RPBE run on Hf diffusion in bulk hcp Ru (remark: the same calculation in r2SCAN missed its lab check) finished: migration energy of the Hf–vacancy pair on Ru sites = 2.16 eV